Simulation summary

1. Ca1 Ge2 Ir1 V1 (I-4m2): HSE06 (remark: doubtful: it includes the strain energy of another functional's geometry) formation enthalpy -0.61 eV/atom